Calculated properties

Q: What does hybrid DFT (HSE06) give for the (11-20) surface of LiLuSTe in P3m1 (10.2 Å film)?
A: The mean NN distance is 2.530 angstrom, the film thickness (nucleus to nucleus) is 8.885 angstrom and the shortest interatomic distance is 2.330 angstrom.

Task: estimate the DFT (r2SCAN) result for the (110) facet of ordered Mg0.8Zn0.2In in No. 123 (d_slab = 8.9 Å).
Answer: mean NN distance 3.062 angstrom, film thickness (nucleus to nucleus) 7.084 angstrom and shortest interatomic distance 2.859 angstrom

Task: estimate the DFT (PBEsol) result for a (100) film of NiS2 (thickness ~9 Å, O replacing the outermost S atoms).
Answer: mean NN distance 1.945 angstrom, vertical distance between the top and bottom atoms 7.445 angstrom and nearest-neighbour distance from a substitution site to the rest of the slab 1.526 angstrom

Q: What does r²SCAN+D3(BJ) give for a sheet of ordered InSe0.5S0.5 in No. 186 (layer count 2)?
A: The mean NN distance is 2.583 angstrom, the vertical distance between the top and bottom atoms is 13.45 angstrom and the average spacing between adjacent layers is 8.138 angstrom.

Task: estimate the hybrid DFT (HSE06) result for the (010) surface of MgHgS2 in Pmc21 (21.0 Å film).
Answer: mean NN distance 2.460 angstrom, film thickness (nucleus to nucleus) 19.03 angstrom and shortest interatomic distance 2.395 angstrom

Q: What does r²SCAN+D3(BJ) give for a sheet of ordered GaTe0.5S0.5 in No. 186 (layer count 4)?
A: The mean NN distance is 2.462 angstrom, the vertical distance between the top and bottom atoms is 29.08 angstrom and the average spacing between adjacent layers is 8.116 angstrom.

Task: estimate the DFT (PBEsol) result for the (100) facet of InAu7Ge2 in No. 139 (d_slab = 8.7 Å).
Answer: mean NN distance 2.626 angstrom, film thickness (nucleus to nucleus) 8.771 angstrom and shortest interatomic distance 2.502 angstrom

Task: estimate the DFT (r2SCAN) result for the (110) surface of TiVCrMn in F-43m (6.2 Å film) (remark: doubtful).
Answer: mean NN distance 2.530 angstrom, film thickness (nucleus to nucleus) 4.865 angstrom and shortest interatomic distance 2.497 angstrom

Q: What does hybrid DFT (HSE06) give for the (100) surface of Zn4STe3 in I-42m (8.8 Å film)?
A: The mean NN distance is 2.421 angstrom, the film thickness (nucleus to nucleus) is 6.472 angstrom and the shortest interatomic distance is 2.227 angstrom.

Q: What does hybrid DFT (HSE06) give for the (001) facet of Pb2CdS3 in No. 63 (d_slab = 11.7 Å)?
A: The mean NN distance is 2.655 angstrom, the film thickness (nucleus to nucleus) is 8.945 angstrom and the shortest interatomic distance is 2.507 angstrom.

Task: estimate the DFT (r2SCAN) result for the (11-20) facet of Pt2Pd7 in No. 162 (d_slab = 4.8 Å).
Answer: mean NN distance 2.559 angstrom, film thickness (nucleus to nucleus) 3.119 angstrom and shortest interatomic distance 2.526 angstrom

Q: What does DFT (r2SCAN) give for the (110) facet of Mg2Rh3In in No. 123 (d_slab = 8.9 Å)?
A: The mean NN distance is 2.668 angstrom, the film thickness (nucleus to nucleus) is 7.044 angstrom and the shortest interatomic distance is 2.608 angstrom.

Q: What does DFT (r2SCAN) give for the (11-20) facet of Ru2PtAg in No. 160 (d_slab = 5.4 Å)?
A: The mean NN distance is 2.582 angstrom, the film thickness (nucleus to nucleus) is 4.332 angstrom and the shortest interatomic distance is 2.467 angstrom.

Q: What does DFT (r2SCAN) give for the (11-20) facet of Y2HfN3 in No. 164 (d_slab = 10.0 Å)?
A: The mean NN distance is 2.204 angstrom, the film thickness (nucleus to nucleus) is 8.592 angstrom and the shortest interatomic distance is 2.067 angstrom.

Task: estimate the DFT (r2SCAN) result for the (10-10) facet of V2WB6 in No. 191 (d_slab = 13.6 Å).
Answer: mean NN distance 1.908 angstrom, film thickness (nucleus to nucleus) 12.17 angstrom and shortest interatomic distance 1.704 angstrom

Q: What does DFT (r2SCAN) give for the (001) facet of Ca3Au9Sn2 in No. 12 (d_slab = 13.4 Å)?
A: The mean NN distance is 2.825 angstrom, the film thickness (nucleus to nucleus) is 11.88 angstrom and the shortest interatomic distance is 2.649 angstrom.

Task: estimate the DFT (r2SCAN) result for the (10-10) surface of LaAg3In2 in P63/mmc (8.3 Å film).
Answer: mean NN distance 2.888 angstrom, film thickness (nucleus to nucleus) 7.051 angstrom and shortest interatomic distance 2.826 angstrom

Q: What does DFT (r2SCAN) give for the (101) facet of Mg2Pd in No. 140 (d_slab = 10.5 Å)?
A: The mean NN distance is 2.664 angstrom, the film thickness (nucleus to nucleus) is 8.924 angstrom and the shortest interatomic distance is 2.615 angstrom.

Task: estimate the HSE06+D3 result for a sheet of ordered Sn0.6Ge0.4S0.4Se1.6 in No. 8 (1-layer).
Answer: mean NN distance 2.558 angstrom, vertical distance between the top and bottom atoms 3.225 angstrom, cell length a 3.687 angstrom and cell length b 31.94 angstrom

Q: What does hybrid DFT (HSE06) give for the (11-20) facet of ordered In0.25Al0.75P0.5Sb0.5 in No. 156 (d_slab = 10.4 Å)?
A: The mean NN distance is 2.480 angstrom, the film thickness (nucleus to nucleus) is 9.236 angstrom and the shortest interatomic distance is 2.306 angstrom.

Q: What does r²SCAN+D3(BJ) give for a sheet of ThNAt in P4/nmm (1 layer)?
A: The mean NN distance is 2.771 angstrom, the vertical distance between the top and bottom atoms is 6.483 angstrom and the cell length a is 4.132 angstrom.

Task: estimate the DFT (r2SCAN) result for the (11-20) facet of HfAuZn4 in No. 191 (d_slab = 6.4 Å).
Answer: mean NN distance 2.638 angstrom, film thickness (nucleus to nucleus) 4.611 angstrom and shortest interatomic distance 2.561 angstrom

Task: estimate the DFT (PBEsol) result for the (100) surface of SrCuMnGe2 in I-4m2 (8.4 Å film).
Answer: mean NN distance 2.558 angstrom, film thickness (nucleus to nucleus) 6.572 angstrom and shortest interatomic distance 2.368 angstrom

Task: estimate the hybrid DFT (HSE06) result for the (10-11) facet of Hf2CN4 in No. 164 (d_slab = 14.2 Å).
Answer: mean NN distance 1.709 angstrom, film thickness (nucleus to nucleus) 12.96 angstrom and shortest interatomic distance 1.219 angstrom